Q: What does r²SCAN give for La₂SnSi₂ (lanthanum tin silicide) (space group Cmmm, no. 65) (remark: elastically unstable)?
A: The stiffness coefficient c11 is 122 GPa, the stiffness coefficient c12 is 38.6 GPa, the stiffness coefficient c13 is 66.4 GPa, the stiffness coefficient c22 is 105 GPa, the stiffness coefficient c23 is 32.3 GPa and the stiffness coefficient c33 is 114 GPa.

Q: What does r²SCAN give for Au₄InSn₂Sb (gold indium tin antimonide) (space group I4/mmm, no. 139)?
A: The stiffness coefficient c11 is 152 GPa, the stiffness coefficient c12 is 50.3 GPa, the stiffness coefficient c13 is 45.8 GPa, the stiffness coefficient c33 is 161 GPa, the stiffness coefficient c44 is 2.2 GPa and the stiffness coefficient c66 is 2.2 GPa.

Q: What does r²SCAN give for Zr6CoGa2H10 (space group P-62c)?
A: The stiffness coefficient c11 is 209 GPa, the stiffness coefficient c12 is 82.1 GPa, the stiffness coefficient c13 is 94.4 GPa, the stiffness coefficient c33 is 223 GPa and the stiffness coefficient c44 is 64.2 GPa.

Q: What does r²SCAN give for Sr₂Ir₂In₃Sn intermetallic (space group Cm, no. 8)?
A: The stiffness coefficient c46 is 0.5 GPa.